Calculated properties

According to PBE0-D3(BJ)/SMD//B3LYP-D4, the aqueous oxidation of the Si-Si bond of SiH(OH)-SiH2 in the ring SiH(OH)(SiH2)5 (a cluster model of amorphous silicon) by H2O2 (1 M etchant, +3 explicit H2O, multi-step oxidation) (remark: this method missed its lab check; the change with temperature is unreliable) has a log10(k$_{Eyring}$/s⁻¹) per bond at 80 °C with 1 mol/L etchant of -1.4.